Simulation summary

According to r2SCAN+rVV10, Ba₂MgAs₂O₆ (R3̄m) has a magnetic moment of 0.00 μB per atom.
At the r²SCAN level, Rb₂K₈O₅ (I4/m) shows a magnetic moment of 0.00 μB per atom.
According to r²SCAN, CrTiS₂ (P2₁/m) has a magnetic moment of 0.00 μB per atom.
According to GGA-PBE, I (Im3̄m) has a magnetic moment of 0.10 μB per atom.
According to r²SCAN, Na₂ZrSnS₄ (C2/c) has a magnetic moment of 0.00 μB per atom.
According to GGA-PBE, MnNi₆In₂Ge₄ (P6/mmm) has a magnetic moment of 0.00 μB per atom.
At the r2SCAN+U level, LiMg₆CrO₈ (P4/mmm) shows a magnetic moment of 0.00 μB per atom.
At the r²SCAN level, Ba2NiCoO6 (R-3m) shows a magnetic moment of 0.30 μB per atom.
At the r²SCAN level, TiBrCl (C2/m) shows a magnetic moment of 0.00 μB per atom.
At the r²SCAN level, ThCl2F2 (I41/amd) shows a magnetic moment of 0.00 μB per atom.
At the r²SCAN level, GdCu₃Al₂ (Cmmm) shows a magnetic moment of 0.00 μB per atom.
At the r2SCAN+rVV10 level, NaGaBr₂Cl₂ (Fmm2) shows a magnetic moment of 0.00 μB per atom.
According to r²SCAN, LiRhTiO₄ (Pm) has a magnetic moment of 0.00 μB per atom.
At the r²SCAN level, NaZrS₂ (P6₃/mmc) shows a magnetic moment of 0.00 μB per atom.
According to r2SCAN+rVV10, LaYS₃ (Cmcm) has a magnetic moment of 0.00 μB per atom.
According to r²SCAN, Pb2InTaO6 (P21/c) has a magnetic moment of 0.00 μB per atom.